r²SCAN run on low-density amorphous InGaZnO₄ (5.53 g/cm³), Zn atom (bonded to 4 O; 3.28 Å from the defect) at an O vacancy (charge 0; the missing O was bonded to 2 In and 1 Ga; nearest metals In at 1.5 Å, In at 2.0 Å, Ga at 2.9 Å, Ga at 3.2 Å and In at 3.2 Å) (remark: such values missed their lab check; a learned potential made the glass; the sign means little, as η is near 1) finished: C_Q(⁶⁷Zn) = -45.8 MHz, EFG asymmetry parameter η = 1